{"compound": "Cd₂SnSSe₂", "space_group": "No. 156", "method": "MACE-MPA-0 (machine-learned potential)", "remark": "without LO-TO splitting", "highest phonon wavenumber at q = 0 (without LO–TO splitting) [cm-1]": 201}